Computed values

formula, space group, system, functional, result, experimental value
pyrite-type silica, No. 205, -, AM05, Hill-averaged shear modulus GH 228.8 GPa; E_VRH 557.9 GPa; elastic constant C11 662.7 GPa; elastic constant C12 165.0 GPa; elastic constant C44 216.4 GPa, "SiO2 (amorphous, fused silica): shear modulus 31.2 GPa (listed as c44 of the isotropic solid), Young's modulus 72 GPa (fibre)"
TaMo7, No. 123, [110] axis strained uniaxially by -2.4%, SevenNet-0 (machine-learned potential), E_strained − E_unstrained 3.680 meV/atom; uniaxial tensile stress (negative in compression) -3.024 GPa, -